Calculated properties

compound & space group & case & method & remark & result \\
\hline
gaseous As(tBu)Cl2 & - & name: (tert-butyl)dichloroarsine & G0W0@ωB97X-D3(BJ)//ωB97X-D3(BJ) & - & electron binding energy of occupied level 7, numbered downward from the highest with degenerate levels taken together 12.8 eV; electron binding energy of occupied level 8, numbered downward from the highest with degenerate levels taken together 13.6 eV; electron binding energy of occupied level 9, numbered downward from the highest with degenerate levels taken together 13.6 eV; electron binding energy of occupied level 10, numbered downward from the highest with degenerate levels taken together 14.4 eV; electron binding energy of occupied level 11, numbered downward from the highest with degenerate levels taken together 15.6 eV; electron binding energy of occupied level 12, numbered downward from the highest with degenerate levels taken together 15.9 eV \\
adsorbate-free hexagonal-phase La$_2$O$_3$(0001) & - & ordered monolayer of the carboxylic acid C19H38O2 (R-COOH → RCOO* + H*, R = octadecyl, H* on a surface anion) & BEEF-vdW on rev-vdW-DF2 geometries & this kind of calculation missed its lab check; at one density or more, includes a rearrangement of the surface & surface density that minimises the energy per adsorbed molecule (2.99, 3.74 and 4.99 compared) 2.99 molecules/nm² \\
interstitial C near SiO$_2$ on the (0001)/(000-1) faces of 4H-SiC, model 3 & - & 0.6 Å into amorphous SiO$_2$ from interface 2, C face (000$\bar{1}$) of 4H-SiC against SiO$_2$, bonded to 1 C + 1 O at charge +2 and to 1 C + 1 H + 1 O + 1 Si at charge -2 & HISS & one site in one model; includes a wider rearrangement of the stack; the same calculation in HSE06 missed its lab check & disproportionation energy U_eff for 2 D^q → D^(q+1) + D^(q−1), q = +1 -0.75 eV \\
Ni(CH$_2$CHCH$_2$)$_2$ adsorbate on delta-Ni$_2$Si(100) indexed with b < a < c, Ni termination, precovered with Cl at 5.7 nm⁻² & - & slab area 1.05 × 10⁻¹⁴ cm² per cell & r2SCAN+rVV10//rev-vdW-DF2 & the same calculation in rev-vdW-DF2 missed its lab check on clean surfaces; it binds differently on the clean surface & change in E$_{ads}$ with respect to the pristine surface (positive = less strongly bound) 1.35 eV \\
α-cristobalite SiO$_2$(101) with a single-silanol density of 4.9 nm⁻² & - & band of the symmetric Hf-O stretch of O bonded to C and Hf (mixed with the O-C stretch of CH3 bonded to O; one mode per cell) at the reacting site before the step O-Hf(OMe)3* + H2O → O-Hf(OH)(OMe)2* + MeOH (earlier: Hf(OMe)4 monomer binds at O-H and loses OMe as MeOH), computational cell 1.6 nm² in area & GGA-PBEsol & not checked against measurements; less sure, as it couples to atoms that were held & surface-normal component of the infrared intensity per cell 20 km/mol \\
a-InGaZnO (In:Ga:Zn = 3:2:1) & - & O atom (bonded to 2 In and 1 Ga; 3.57 Å from the defect) at interstitial H (charge -1; as H on metal; nearest metals Ga at 1.6 Å, Ga at 2.9 Å, In at 3.0 Å, Zn at 3.5 Å and Ga at 3.5 Å) & r²SCAN & not checked against measurements; a learned potential made the glass; usually not the lowest form at this charge; without the cell's charged background, about 0.2 eV higher per unit of positive charge; with the core hole its sign may differ & initial-state O 1s core-level shift (CLS) from the mean O binding energy in the defect-free film -0.21 eV; initial-state chemical shift of the O 1s XPS binding energy from the same atom's defect-free value -0.10 eV \\
antipolar orthorhombic Pbca ZrO$_2$ with a thulium cation fraction of 18.8% and a compensating oxygen-vacancy concentration of 4.69% of O sites & - & zero external stress, random alloy modelled by one Zr$_{26}$Tm$_6$O$_{61}$ SQS & r2SCAN+rVV10 & a more distorted form of the stress-free antipolar phase is lower & average volume per cation 34.41 Å³ \\
an As dangling bond (backed by three Ga) with added H near the interface of HfO2 on GaAs(110) & - & 1.1 Å into the GaAs from interface 2, the lower (110) face of GaAs against HfO2 & TASK & one site in one model; a metastable level in HSE06; a lower structure may be missing; the passivant doesn't stay bonded at the defect; the defect moves or rebonds away from this site; its depth differs with its charge; the same calculation in HSE06 missed its lab check & 0/-1 CTL relative to the GaAs VBM 1.52 eV \\
tetragonal ZrSiO$_4$ (zirconium silicate) & #141 & vacancy-hydrogen pair ($\mathrm{Va_{O}}$–$\mathrm{H_{i}}$), charge -3, atom: O with 1 Si at 1.58 Å and 1 Zr at 2.00 Å, 4.3 Å from the defect & r2SCAN ΔSCF & such values missed their lab check & O 1s XPS chemical shift relative to the defect-free host -1.45 eV; O 1s initial-state CLS vs. defect-free bulk -1.49 eV; ΔE$_B$(O 1s) due to final-state effects (vs. the pristine host) 0.04 eV \\
short-circuited capacitor of tetragonal P4mm PbZr$_{0.5}$Ti$_{0.5}$O$_3$(001) with Co-terminated CoAl(001) electrodes & - & 16 cation planes thick, ending in (Zr,Ti)O2 below and PbO above, ordered alloy, CsCl-type CoAl strained to fit the film, abrupt single-domain model, polarized toward the top interface & r2SCAN+rVV10 & not checked against measurements; sensitive to spin & D-field in the middle of the film 75.8 μC/cm2 \\
wurtzite-structure GaN containing 8.33 at.% strontium and 8.33 at.% zirconium relative to total cations & - & zero external stress, random alloy modelled by one Ga$_{40}$Sr$_4$Zr$_4$N$_{48}$ SQS & HSE & not checked against measurements & thickness-extensional coupling factor squared, k_t² 2.4 % \\
bare Rh(111) & - & ordered monolayer of the carboxylic acid C13H10O2 (R-COOH → RCOO* + ½ H2, R = biphenyl-4-yl), 4.02 molecules per nm², 2 per cell & optB88-vdW on rev-vdW-DF2 geometries & this kind of calculation missed its lab check; such changes were mostly too negative; noisy by about 0.05 eV & Φ$_{coated}$ − Φ$_{uncoated}$ -1.71 eV \\
intermediate of the gas-phase ligand exchange Ir(Me-amd)(CO)2 + AlCl3 → IrCl(CO)2 + Al(Me-amd)Cl2 & - & singlet, with both the old and the new bonds; Me-amd: N,N'-dimethylacetamidinate & PBE0-D3(BJ)//ωB97X-D3(BJ) & not checked against measurements & enthalpy relative to the separated reactants at 298 K -162.3 kJ/mol \\
a bilayer of GaSe-type GaInSe2 (Se-Ga-In-Se from the bottom) on ZrSe2 in AbC BccB stacking & - & sites lettered from the bottom, anions in capitals, strained to a common lattice & r2SCAN+rVV10 & not checked against measurements & energy relative to AbC AbbA stacking 16.10 meV per unit cell; interlayer separation measured between the facing planes of atoms 3.257 Å; electrostatic potential offset between vacuum plateaus (top minus bottom) -271.5 mV; frequency of the shearing vibration between rigid layers 11.3 cm^-1; interlayer breathing mode frequency in the rigid-layer approximation 26.9 cm^-1; interlayer charge transfer (electrons moved from the lower to the upper layer) -0.66 ×10¹² cm⁻² \\
GaN (gallium nitride) & - & substitutional tungsten on the gallium site ($\mathrm{W_{Ga}}$), charge +2, spin 1/2, about Cs symmetry, nucleus: N with 1 W at 1.93 Å and 3 Ga at 2.01 to 2.03 Å, 1.93 Å from the atom with the most spin & r2SCAN on HSE06 geometries & in a test radical the isotropic part was over 25% off the all-electron value & a$_{iso}$(¹⁴N) -0.08 MHz; axial part b of the ¹⁴N hyperfine interaction (A∥ = a$_{iso}$ + 2b) 2.13 MHz \\
As$_2$Se$_3$ with an amorphous structure & - & one HF molecule, guest at the saddle point, in the migration bottleneck of one glass model, centred 2.54 Å from the nearest atom before gas insertion, tightest contact H to Se 2.44 Å & r2SCAN+rVV10 & a learned potential made the glass & ω$_{harm}$ of the guest (highest mode, fixed host) 3680 cm^-1; rigid-host harmonic frequency ω of guest mode 2 (in descending order of frequency) 400 cm^-1; 3rd highest harmonic vibrational wavenumber of the guest in the rigid glass 190 cm^-1; 4th highest harmonic frequency of the guest (host atoms fixed) 130 cm^-1; 5th highest harmonic frequency of the guest (host atoms fixed) 80 cm^-1 \\
displacement of 3 H$_2$O from [Co(H$_2$O)$_6$]²⁺(aq) by C$_7$H$_3$NO$_4$²⁻(aq) to form [Co(C$_7$H$_3$NO$_4$)(H$_2$O)$_3$](aq) & - & ligand, in any protonation state: dipicolinate & LC-ωPBE-D3(BJ)/SMD//B3LYP-D4 with no outer waters & the same calculation in ωB97M-V/SMD missed its lab check; the method's mean absolute error on like measurements is 10.4 log units & log10 of the complex formation constant at 25 °C 20.9 \\
adsorbed CH$_2$CHCCH on Ir(100) & - & - & detailed balance with unit sticking on RPBE//rev-vdW-DF2 & the same calculation in rev-vdW-DF2 missed its lab check on binding energies & log₁₀ of the desorption rate coefficient in s⁻¹ at 200 °C -14.1; log₁₀ of the desorption rate coefficient in s⁻¹ at 300 °C -8.2; log₁₀ of the desorption rate coefficient in s⁻¹ at 400 °C -4.1 \\
GaP (gallium phosphide) & - & oxygen-oxygen pair ($\mathrm{O_{P}}$–$\mathrm{O_{P}}$), charge -2, C1 symmetry, local vibrational mode: the 3rd highest of 5, shared by the defect's O and O & RPBE at r2SCAN's lattice & the cell may be too small & vibrational wavenumber in the harmonic approximation using a cell with 64 sites and a single k point 443 cm^-1 \\
beta-Si3N4 & P63/m & Mg on Si's site next to interstitial O, charge -1, spin 1/2, about Cs symmetry, nucleus: Mg with 4 N at 1.91 to 2.22 Å and 1 O at 2.25 Å, part of the defect, 2.25 Å from the atom with the most spin & PBEsol on HSE06 geometries & the isotropic part lacks core polarization & ²⁵Mg Fermi contact term a$_{iso}$ 1.33 MHz; b(²⁵Mg) = (A∥ − a)/2 -0.30 MHz \\
gaseous NiH(GeH3)Cl2 & - & - & ωB97X-D3(BJ) & spin-contaminated; a species has a lower, rearranged form & electric dipole moment 2.03 D \\
gas-phase protolysis Ti(NH2)2CpCl + NH3 → Ti(NH2)3Cp + HCl & - & - & transition-state theory with Eckart tunneling on ωB97M-V//ωB97X-D3(BJ) & this method missed its lab check on rates; a lower saddle may exist & log₁₀[k$_∞$(100 °C)/(cm³ molec⁻¹ s⁻¹)] -26.0; log₁₀[k$_∞$(200 °C)/(cm³ molec⁻¹ s⁻¹)] -23.1; log₁₀[k$_∞$(300 °C)/(cm³ molec⁻¹ s⁻¹)] -21.2; log₁₀[k$_∞$(400 °C)/(cm³ molec⁻¹ s⁻¹)] -19.8 \\
Si (silicon) & - & bismuth-nitrogen pair ($\mathrm{Bi_{Si}}$–$\mathrm{N_{i}}$), energetically preferred configuration in each charge state & HSE & - & P$_{min}$ (q = 0), lowest principal value of the elastic dipole tensor P$_{ij}$ (P > 0 for expansion) 9.5 eV; middle principal value of the elastic dipole tensor P$_{ij}$ at q = 0 (positive = expands the crystal) 10.2 eV; elastic dipole tensor, max. principal value (q = 0, > 0 for expansion) 22.3 eV \\
the reaction SiH2Cl2* → SiHCl2* + H* on Si-terminated NbSi2(10-12) precovered with 7.8 CH3 per nm² & - & 1.53 nm² cell & RPBE//rev-vdW-DF2 & not checked against measurements; the surface itself rearranges; it may split as it lands; may include a further rebuilding of the surface & ΔE$_{rxn}$ (species adsorbed separately) 0.21 eV \\